DFT results

- K₃CuO₃ [P6₃/m]: r2SCAN meta-GGA largest atomic magnetic moment 0.77 Bohr magnetons, net magnetization 0.17 T
- Sc2Rh5AgB2 [P4/mmm]: r2SCAN meta-GGA formation energy per atom -0.66 eV per atom
- MnOsIrGa [F-43m]: r2SCAN with spin-orbit coupling in second variation μ_orb of the most magnetic atom (r2SCAN) 0.086 Bohr magnetons
- RbAgSm₂S₄ [Cmcm]: DFT (PBE) density 4.95 g/cm3, signed distance to the hull of all other phases (positive above) -2 meV per atom
- MgMn₃N [Pm3̄m]: r2SCAN meta-GGA (remark: the magnetic order is undecided) largest atomic magnetic moment 3.13 Bohr magnetons, net magnetization 0.00 T, magnitude of the spin polarization at the Fermi level 0.0 %, E(lowest non-FM order) − E(FM) -1.8 meV per magnetic atom
- Rb₂NaLaP₂ [Ibam]: HSE06 hybrid DFT calculated VBM–CBM gap 1.85 eV
- Ag₄P₂O₇ [Fmm2]: r2SCAN meta-GGA volume 14.8 Å3/atom
- TlNbOBr₄ [C2]: vdW-DF3-opt2 magnetization M 0.00 μB per atom